Calculated properties

Within DFT-PBEsol, VYO₄ in Cmcm is found to have an E − E(I41/amd) of 94.08 meV/atom.
Within PET-OMat-S (machine-learned potential), VLuO₄ in Cmcm is found to have an E − E(I41/amd) of 48.14 meV/atom.
CuAu in Pmma was studied in OFR2 (remark: doubtful: it includes the strain energy of another functional's geometry), where its E − E(I41/amd) equals -17.90 meV/atom.